Calculated properties

1. damiaoite (PtIn$_2$), Ir substitutional on Pt (Ir$_{Pt}$), 1 in 8: DFT (PBEsol) density of states N(E) averaged over approximately E$_F$ ± 0.4 eV 0.423 states/eV per atom